{"compound": "amorphous In-Zn oxide (In:Zn = 1:5)", "system": "O atom (bonded to 2 In and 2 Zn; 2.83 Å from the defect) at interstitial H (charge +1; as a hydroxyl; nearest metals Zn at 2.4 Å, Zn at 2.5 Å, Zn at 2.5 Å, Zn at 2.6 Å and Zn at 2.6 Å)", "method": "HSE06 on r2SCAN geometries", "remark": "such values missed their lab check; a learned potential made the glass; includes a lasting rearrangement of the glass", "quadrupole coupling C_Q of ¹⁷O [MHz]": 3.94}
{"compound": "monoclinic ZrO2", "space_group": "P21/c", "system": "N on O's site next to N on O's site, charge +2, spin 1, on the O site with 3 Zr at a mean 2.09 Å and the O site with 3 Zr at a mean 2.09 Å, about C1 symmetry", "method": "DD-PBE0 on HSE06 geometries", "remark": "such values missed their lab check; the ground state is unsure; not corrected for spin contamination; values under 150 MHz may be the supercell's", "zero-field splitting D (spin-spin part only) [MHz]": 17281, "size of the zero-field splitting E (spin-spin part only) [MHz]": 67}
{"compound": "Ge-I", "system": "Ti in an interstitial position, at the measured lattice, charge +1, spin 3/2, about Td symmetry, nucleus: Ge with 4 Ge at 2.44 to 2.45 Å, 4.71 Å from the atom with the most spin, mean of 12 alike", "method": "PBEsol on HSE06 geometries", "remark": "the isotropic part lacks core polarization", "isotropic ⁷³Ge hyperfine coupling a [MHz]": -1.26, "axial ⁷³Ge hyperfine coupling b (A∥ = a + 2b) [MHz]": 0.03}
{"compound": "In-Zn-O in the amorphous phase (In:Zn at. ratio 5:1)", "system": "Zn atom (bonded to 4 O; 3.63 Å from the defect) at interstitial H (charge -1; as H on metal; nearest metals In at 1.8 Å, In at 1.9 Å, In at 3.0 Å, In at 3.5 Å and Zn at 3.6 Å)", "method": "r2SCAN", "remark": "not checked against measurements; a learned potential made the glass; usually not the lowest form at this charge; without the cell's charged background, about 0.2 eV higher per unit of positive charge; with the core hole its sign may differ", "initial-state Zn 1s binding-energy shift (relative to its element's mean in the defect-free film) [eV]": -0.43, "initial-state Zn 1s binding-energy shift (relative to the same atom without the defect) [eV]": -0.10}
{"compound": "elementary step C2* → 2C* on the (100) facet of Ir", "method": "optB88-vdW//rev-vdW-DF2", "remark": "the same calculation in rev-vdW-DF2 missed its lab check", "activation barrier from the adsorbed reactant [eV]": 1.14}
{"compound": "borophosphosilicate glass with three B and two P to 14 Si (modelled as Si28B6P4O75)", "system": "reaction P-O + HBr → P-Br + H-O of one molecule with one P-O bond, at one 1.56 Å bond picked for a low transition state, with the attacked P bonded to 4 O, and the leaving O to 1 B and 1 P at an angle of 110° to the bond, at the transition state", "method": "r2SCAN+rVV10", "remark": "the glass is a bond-switching model; other bonds change too; the highest of 3 saddles; a higher saddle may lie on the way", "Bader charge of the attacked P [e]": 3.24, "Bader charge of the leaving O [e]": -1.38, "Bader charge of the molecule's Br [e]": -0.28, "Bader charge of the transferred H [e]": 0.63}
{"compound": "reaction Si2H6* → 2 SiH3* on Co/Si-terminated CoSi(100) precovered with 2.6 acac per nm²", "system": "1.56 nm² cell, acac: acetylacetonate", "method": "r2SCAN+rVV10//rev-vdW-DF2", "remark": "the same calculation in rev-vdW-DF2 missed its lab check on clean surfaces' barriers; the surface itself rearranges; the layer rearranges into a higher form than its reference, and a lower one may exist; it may split as it lands; the barrier may be too high, as the path starts above the reactants' lowest state; the slab's lower magnetic state isn't used", "activation barrier from the adsorbed reactant [eV]": 1.24}
{"compound": "bixbyite In2O3", "space_group": "Ia-3", "system": "In-site Mo next to In-site Zn, ground-state structure at each charge state q", "method": "DD-r2SCAN", "remark": "the supercell may bias an open shell's anisotropy; not checked against measurements", "slope of the formation energy with tensile biaxial strain in the (001) plane (charge +1, Fermi level at the valence band top, minimum over orientations) [meV/%]": 56, "slope of the formation energy with tensile biaxial strain in the (001) plane (charge +1, Fermi level at the valence band top, maximum over orientations) [meV/%]": 85, "slope of the formation energy with tensile strain under uniaxial stress along [110] (charge +1, Fermi level at the valence band top, minimum over orientations) [meV/%]": 9, "slope of the formation energy with tensile strain under uniaxial stress along [110] (charge +1, Fermi level at the valence band top, maximum over orientations) [meV/%]": 42}